Crystal  Space group  System  Method  Remark  Surface energy γ [J/m2]  measured
RuIr2  P-3m1  (0001) surface, 6.7 Å film  DFT-PBE  -  2.02  -
cubic magnesium germanide  -  (111) surface, 7.3 Å thick film  DFT-PBEsol  -  0.65  -
monoclinic AlGaInP₃  Cm  (010) surface, 6.0 Å thick film  MS2  doubtful: it includes the strain energy of another functional's geometry  0.91  -
cubic gold (Au)  Fm-3m  (111) surface, 12.0 Å thick film  DFT-PBE  -  0.68  Au (fcc, Fm-3m): mean surface energy = 1.4 J/m²